Calculated properties

crystal & space group & system & functional & remark & result \\
\hline
LaScAl$_{2}$O$_{6}$ & Imm2, no. 44 & +1.5% strain along the [001] axis, no transverse cell relaxation & DFT-PBE & - & strain energy 2.497 meV per atom; stress along the uniaxial loading direction (positive for tension) 5.431 GPa \\
TiAsCl & P3m1, no. 156 & (0001)-plane biaxial strain: -1% & PBE+D3(BJ) & - & strain energy 1.909 meV per atom; direction-averaged in-plane stress σ$_{ip}$ (positive for tension) -1.298 GPa \\
ice VIII (dihydrogen monoxide) & - & (001)-plane biaxial strain: -0.5% & PBE+D3(BJ) & - & strain energy 0.216 meV per atom; direction-averaged in-plane stress σ$_{ip}$ (positive for tension) -0.284 GPa \\
Sr3Au2 & R-3 & +2.25% shear strain between [0001] and [11-20] & PET-OMat-S (machine-learned potential) & - & strain energy 0.570 meV per atom; shear stress σ$_{s}$ 0.235 GPa \\
SrPbTi$_{2}$O$_{6}$ & Fm$\bar{3}$m, no. 225 & +0.75% axial strain in the [111] direction & DFT-PBE & - & strain energy 0.500 meV per atom; stress along the uniaxial loading direction (positive for tension) 1.905 GPa \\
Sc2GeSi & Amm2 & -0.5% biaxial strain in the (001) plane & MACE-MPA-0 (machine-learned potential) & - & strain energy 0.683 meV per atom; direction-averaged in-plane stress σ$_{ip}$ (positive for tension) -1.184 GPa \\
MgLa$_{2}$WO$_{6}$ & R$\bar{3}$, no. 148 & (11$\bar{2}$0)-plane biaxial strain: +1.2% & PET-OMat-S (machine-learned potential) & - & strain energy -1.873 meV per atom; direction-averaged in-plane stress σ$_{ip}$ (positive for tension) 0.175 GPa \\
TiPtSe$_{2}$Te$_{2}$ & P3m1, no. 156 & (0001)-plane biaxial strain: -0.75% & PBE+D3(BJ) & - & strain energy 1.058 meV per atom; direction-averaged in-plane stress σ$_{ip}$ (positive for tension) -0.996 GPa \\
Hf$_{2}$ZrTiSi$_{4}$ & Pm, no. 6 & (001)-plane biaxial strain: +4.5% & PET-MAD-S 1.6 (machine-learned potential) & - & strain energy 49.55 meV per atom; direction-averaged in-plane stress σ$_{ip}$ (positive for tension) 10.08 GPa \\
Ba$_{3}$B$_{2}$As$_{4}$ & P2$_{1}$2$_{1}$2$_{1}$, no. 19 & under biaxial strain of +2% in the (010) plane, other dimensions fixed & SevenNet-l3i5+D3(BJ) (machine-learned potential) & - & strain energy 3.986 meV per atom; direction-averaged in-plane stress σ$_{ip}$ (positive for tension) 0.998 GPa \\
zinc-blende boron nitride & - & (001)-plane biaxial strain: -0.8% & GFN1-xTB (tight binding) & - & strain energy 2.015 meV per atom; direction-averaged in-plane stress σ$_{ip}$ (positive for tension) -6.938 GPa \\
beta-germanium(IV) nitride & P6$_{3}$/m, no. 176 & +1.5% strain along the [1$\bar{1}$00] axis, no transverse cell relaxation & DFT-PBEsol & - & strain energy 2.407 meV per atom; stress along the uniaxial loading direction (positive for tension) 4.437 GPa \\
SiSn & R$\bar{3}$m, no. 166 & under biaxial strain of +2% in the (11$\bar{2}$0) plane, other dimensions fixed & DFT-PBE & - & strain energy 8.838 meV per atom; direction-averaged in-plane stress σ$_{ip}$ (positive for tension) 2.396 GPa \\
NiCuAl$_{2}$ & P4/mmm, no. 123 & (001)-plane biaxial strain: +4.5% & PET-OMAD-S (machine-learned potential) & - & strain energy 16.33 meV per atom; direction-averaged in-plane stress σ$_{ip}$ (positive for tension) 5.195 GPa \\
LiAg$_{2}$ & P$\bar{6}$2m, no. 189 & -3.6% strain along the [1$\bar{1}$00] axis, no transverse cell relaxation & RPBE & - & strain energy 5.980 meV per atom; stress along the uniaxial loading direction (positive for tension) -3.001 GPa \\
Sb2Te3 & R-3m & -1.5% biaxial strain in the (0001) plane, other dimensions held & PBE+D3(BJ) & - & strain energy 4.788 meV per atom; direction-averaged in-plane stress σ$_{ip}$ (positive for tension) -1.642 GPa \\
Ba$_{2}$YGaTe$_{5}$ & Cmc2$_{1}$, no. 36 & -1.2% axial strain in the [001] direction & DFT (LDA) & - & strain energy 0.385 meV per atom; stress along the uniaxial loading direction (positive for tension) -0.306 GPa \\
Ge$_{5}$Si$_{3}$ & Cm, no. 8 & +4.5% axial strain in the [100] direction & Tersoff (force field) & - & strain energy 20.52 meV per atom; stress along the uniaxial loading direction (positive for tension) 6.676 GPa \\
CaMg$_{2}$Sb$_{2}$ & P$\bar{3}$m1, no. 164 & (10$\bar{1}$0)-plane biaxial strain: -1.2% & DFT-PBE & - & strain energy 2.129 meV per atom; direction-averaged in-plane stress σ$_{ip}$ (positive for tension) -0.982 GPa \\
Be$_{4}$TeO$_{7}$ & F$\bar{4}$3m, no. 216 & (111)-plane biaxial strain: -1.5% & PET-OMAD-S (machine-learned potential) & - & strain energy 5.341 meV per atom; direction-averaged in-plane stress σ$_{ip}$ (positive for tension) -6.313 GPa \\
Ti$_{2}$ZrMoSi$_{4}$ & Pm, no. 6 & -1% axial strain in the [001] direction & PET-OMAD-S (machine-learned potential) & - & strain energy 0.806 meV per atom; stress along the uniaxial loading direction (positive for tension) -1.695 GPa \\
Hg$_{4}$SeTe$_{3}$ & R3m, no. 160 & (0001)-plane biaxial strain: -4.5% & Stillinger-Weber (force field) & - & strain energy 29.43 meV per atom; direction-averaged in-plane stress σ$_{ip}$ (positive for tension) -3.122 GPa \\
Pb5Ge11 & P3m1 & +3% biaxial strain in the (0001) plane, other dimensions held & DFT-PBEsol & - & strain energy 16.28 meV per atom; direction-averaged in-plane stress σ$_{ip}$ (positive for tension) 2.927 GPa \\
YAl$_{2}$GaN$_{4}$ & Cmmm, no. 65 & (010)-plane biaxial strain: +1.5% & PET-OMAD-S (machine-learned potential) & - & strain energy 3.451 meV per atom; direction-averaged in-plane stress σ$_{ip}$ (positive for tension) 3.495 GPa \\
BaSrZr$_{2}$O$_{6}$ & Amm2, no. 38 & (001)-plane biaxial strain: -1.5% & rigid-ion Morse (force field) & doubtful & strain energy 7.253 meV per atom; direction-averaged in-plane stress σ$_{ip}$ (positive for tension) -5.462 GPa \\
AuCuAl$_{4}$ & I422, no. 97 & +1% axial strain in the [001] direction & EAM (force field) & - & strain energy 0.234 meV per atom; stress along the uniaxial loading direction (positive for tension) 0.436 GPa \\
alpha-copper indium selenide & - & +2.4% strain along the [110] axis, no transverse cell relaxation & PBE+D4 & - & strain energy 4.183 meV per atom; stress along the uniaxial loading direction (positive for tension) 2.222 GPa \\
Si$_{6}$C$_{5}$Ge & Cm, no. 8 & (010)-plane biaxial strain: -3% & PET-OMAD-S (machine-learned potential) & - & strain energy 30.36 meV per atom; direction-averaged in-plane stress σ$_{ip}$ (positive for tension) -14.12 GPa \\
La$_{2}$CuAl & P4/mmm, no. 123 & -0.5% axial strain in the [001] direction & PET-OMAD-S (machine-learned potential) & doubtful: it relaxed to a cell whose proportions differ from the given one's by over 8% & strain energy 0.036 meV per atom; stress along the uniaxial loading direction (positive for tension) -0.119 GPa \\
VTa$_{2}$NbO$_{8}$ & Cmmm, no. 65 & under biaxial strain of -3% in the (010) plane, other dimensions fixed & CHGNet 0.3.0 (machine-learned potential) & - & strain energy 35.20 meV per atom; direction-averaged in-plane stress σ$_{ip}$ (positive for tension) -17.41 GPa \\
trigonal elemental selenium & - & (11$\bar{2}$0)-plane biaxial strain: +2% & PBE+D3(BJ) & - & strain energy 4.294 meV per atom; direction-averaged in-plane stress σ$_{ip}$ (positive for tension) 1.427 GPa \\
InGaN2 & Cm & -1.5% uniaxial strain along [100] & PET-OMat-S (machine-learned potential) & - & strain energy 1.827 meV per atom; stress along the uniaxial loading direction (positive for tension) -2.886 GPa \\